DFT results

When Ba2CoWO6 (Fm-3m, no. 225) is calculated with PBE+U, the theoretical minimum direct band gap is 2.69 eV. We ran PBE0 on KNb3O8 (potassium triniobate) (Cmcm, no. 63) (on the r2SCAN structure) and found that its theoretical minimum direct band gap is 5.01 eV.